{"compound": "m-hafnium(IV) oxide", "system": "(N_O–S_O) defect complex, lowest-energy structure taken separately for each charge", "method": "DD-r2SCAN", "remark": "not checked against measurements", "relaxation volume at charge +1, Fermi level at the top of the valence band [Å³]": 6.3, "charge-state +1 relaxation volume, Fermi level pinned to the conduction band edge [Å³]": 7.6, "slope of defect formation energy vs. (001) biaxial tensile strain, charge state +1, Fermi level at VBM [meV/%]": -254, "slope of defect formation energy vs. tensile strain, uniaxial stress along [100], charge +1, Fermi level at the valence band edge [meV/%]": -32}
{"compound": "α-aluminum(III) oxide", "space_group": "No. 167", "system": "La_Al defect, lowest-energy structure taken separately for each charge", "method": "HSE06", "remark": "not checked against measurements", "defect relaxation volume for q = 0 [Å³]": 18.0, "biaxial strain coefficient of the formation energy, (001) plane, tensile strain positive, charge state q = 0 [meV/%]": -611, "formation energy change per unit tensile strain under [100] uniaxial stress, defect charge 0 [meV/%]": -214}
{"compound": "elemental silicon", "system": "(Au_Si–N_Si) defect complex, lowest-energy structure taken separately for each charge", "method": "DD-r2SCAN", "relaxation volume at charge +1, Fermi level at the top of the valence band [Å³]": -18.2, "charge-state +1 relaxation volume, Fermi level pinned to the conduction band edge [Å³]": -20.9, "lower bound over defect orientations of the formation energy change per unit tensile biaxial strain in the (001) plane, charge +1, Fermi level at VBM [meV/%]": 92, "maximum dE_f/dε over defect orientations for biaxial tensile strain in the (001) plane, q = +1, E_F at the VBM [meV/%]": 167, "strain derivative of the defect formation energy for uniaxial stress along [110] (tensile strain positive), charge state +1, E_F at the VBM, minimum over defect orientations [meV/%]": -4, "max ∂E_form/∂ε for [110] uniaxial stress, tension positive, maximum taken over orientations, charge state q = +1, ε_F = VBM [meV/%]": 160}